Calculated properties

| compound | symmetry | functional | formation energy [eV/atom] |
|---|---|---|---|
| CaCuO2 | Cmcm, orthorhombic | r2SCAN+U | -2.0 |
| Co5Pd3 | P4/nmm, tetragonal | r2SCAN meta-GGA | 0.0 |
| LaZrF7 | P2_1, monoclinic | PBE0 | -4.1 |
| YMn2GeC | Cmcm, orthorhombic | r2SCAN meta-GGA | -0.5 |
| Mn3FeBe2B4 | Amm2, orthorhombic | r2SCAN meta-GGA | -0.4 |
| Cd2CoO4 | Fddd | r2SCAN meta-GGA | -1.1 |
| Mg3TiO5 | P3, trigonal | r2SCAN meta-GGA | -3.1 |
| PmUSn3 | Pmma | r2SCAN meta-GGA | -0.5 |
| CuRuO4 | Cmmm, orthorhombic | r2SCAN+rVV10 | -0.9 |
| Zr2TiN4 | Pnma, orthorhombic | r2SCAN meta-GGA | -1.7 |
| Zn2Sc2O5 | Pnma, orthorhombic | r2SCAN meta-GGA | -2.8 |
| CsCaP | P4/nmm, tetragonal | LAK | -1.0 |